Computed values

[transition-state theory on optB88-vdW//r2SCAN+rVV10] α-cristobalite SiO2(101) with 4.9 Cl per nm², tricarbonyl(trimethylenemethane)ruthenium adsorbed, 1.63 nm² cell, gas at 10 Pa (remark: not checked against measurements): lg θeq for molecular adsorption at 250 °C, with no reactions considered = -8.3
[transition-state theory on rev-vdW-DF2//r2SCAN+rVV10] a-Si₃N₄ with 4.3 NH₂/nm² and 4.3 NH/nm², bis(cyclopentadienyl)ruthenium adsorbed on a full inhibitor layer of acetylacetone (enol) (bound by Hacac + NH2* → C5H7O2* + NH3; 3.4 per nm²), less one molecule per cell,, lateral cell area 1.16 nm², under 10 Pa of gas (remark: not checked against measurements; one patch of a glass that a learned potential made; the slab has a lower form; with estimated vibrations): lg θeq for molecular adsorption at 250 °C, with no reactions considered = -6.9
[transition-state theory on optB88-vdW//r2SCAN+rVV10] amorphous HfO₂ surface bearing 6.7 OH groups per nm², dichlorobis(cyclopentadienyl)hafnium adsorbed on a full inhibitor layer of butanethiol (bound by BuSH + OH* → C4H9S* + H2O; 3.3 per nm²), lateral cell area 1.19 nm², under 10 Pa of gas (remark: not checked against measurements; one patch of a glass that a learned potential made; with estimated vibrations): lg θeq for molecular adsorption at 250 °C, with no reactions considered = -4.8
[transition-state theory on rev-vdW-DF2//r2SCAN+rVV10] amorphous InGaZnO₄ surface bearing 6.9 OH groups per nm², MoO2Cl2 adsorbed on a full inhibitor layer of butanethiol (bound by BuSH + OH* → C4H9S* + H2O; 5.2 per nm²), less one molecule per cell,, lateral cell area 1.16 nm², under 10 Pa of gas (remark: not checked against measurements; one patch of a glass that a learned potential made; the slab has a lower form; with estimated vibrations): lg θeq for molecular adsorption at 400 °C, with no reactions considered = -10.7
[transition-state theory on optB88-vdW//r2SCAN+rVV10] bare W(110), Si2Cl6 adsorbed on a full inhibitor layer of (dimethylamino)trimethylsilane (bound by SiMe3(NMe2) → SiC5H14N* + ½ H2; 2.0 per nm²), 1.48 nm² cell, gas at 10 Pa (remark: not checked against measurements; it binds more strongly between the inhibitors; with estimated vibrations): lg θeq for molecular adsorption at 400 °C, with no reactions considered = -8.8
[transition-state theory on optB88-vdW//r2SCAN+rVV10] amorphous Al₂O₃ surface bearing 7.2 OH groups per nm², MoO2Cl2 adsorbed on a full inhibitor layer of 2,2,6,6-tetramethyl-3,5-heptanedione (enol) (bound by Hthd + OH* → C11H19O2* + H2O; 1.8 per nm²), less one molecule per cell,, lateral cell area 1.11 nm², under 10 Pa of gas (remark: not checked against measurements; one patch of a glass that a learned potential made; the slab has a lower form; with estimated vibrations): lg θeq for molecular adsorption at 400 °C, with no reactions considered = -0.8
[transition-state theory on rev-vdW-DF2//r2SCAN+rVV10] clean Cu(111) surface, (cyclopentadienyl)tris(dimethylamido)hafnium adsorbed on a full inhibitor layer of acetylacetone (enol) (bound by Hacac → C5H7O2* + ½ H2; 2.7 per nm²), lateral cell area 1.48 nm², under 10 Pa of gas (remark: not checked against measurements; the inhibitors move aside, over an unknown barrier; with estimated vibrations): lg θeq for molecular adsorption at 250 °C, with no reactions considered = -10.2
[transition-state theory on HSE06-D3(BJ)//r2SCAN+rVV10] 2×1-reconstructed Si(100) with both atoms of each dimer terminated by one H apiece, RuO4 adsorbed, lateral cell area 1.18 nm², under 10 Pa of gas (remark: not checked against measurements; a lower, reacted state exists; an electron probably moves on adsorption): lg θeq for molecular adsorption at 250 °C, with no reactions considered = -8.6